First-principles data

crystal & symmetry & case & functional & magnetic moment [μB/atom] \\
\hline
orthorhombic WVO₄ & Pmn2₁, No. 31 & (100) facet, 7.0 Å thick film & r²SCAN & 0.37 \\